Within TM, Mg3Be3Se5Te (P3m1) is found to have a hole mass (harmonic mean over directions) of 0.423 m_e.

Within GGA-PBEsol, Sr2Nb2O7 (Cmc2_1) is found to have a hole mass (harmonic mean over directions) of 1.849 m_e.

Within rVV10, monoclinic benzene (C6H6) (-1.5% equibiaxial strain in (001)) (remark: doubtful) is found to have a hole mass (harmonic mean over directions) of 2.434 m_e.

AgAuAl2O4 (C2) was studied in rev-vdW-DF2 (remark: doubtful), where its hole mass (harmonic mean over directions) equals 1.843 m_e.